Simulation summary

## orthorhombic HfVN2 [Pmmm], -0.75% biaxial strain parallel to (001)
SevenNet-0 (machine-learned potential) results
energy relative to the unstrained structure: 2.007 meV per atom
⟨σ_∥⟩ (tension positive): -4.181 GPa

## trigonal In3GaSe2S2 [P3m1], -1.5% biaxial strain parallel to (0001)
MACE-MPA-0+D3(BJ) (machine-learned potential) results
energy relative to the unstrained structure: 4.056 meV per atom
⟨σ_∥⟩ (tension positive): -1.622 GPa

## hexagonal Sr2Br3I [P-6m2], (10-10) in-plane biaxial strain of +2.25%, no out-of-plane cell relaxation
LDA results
remark: doubtful
energy relative to the unstrained structure: 7.765 meV per atom

## tetragonal Ba2NbSnO6 [P4/mmm], -1.5% biaxial strain parallel to (001)
PET-MAD-S 1.6 (machine-learned potential) results
energy relative to the unstrained structure: 6.562 meV per atom
⟨σ_∥⟩ (tension positive): -5.164 GPa